Computed values

formula; symmetry; system; functional; remark; Griffith work of fracture after relaxation in a 1×1 in-plane cell (both fracture surfaces together) [J m-2]; unrelaxed work of separation (both surfaces combined) [J m-2]
PbS; Fm-3m; brittle cleavage parallel to the (111) crystallographic plane, cleaved between atomic layers 1.73 Å apart, one surface Pb-terminated and the other S-terminated; r2SCAN+rVV10 on r2SCAN geometries; "not checked against measurements; may depend on the slab's thickness"; 2.45; 3.31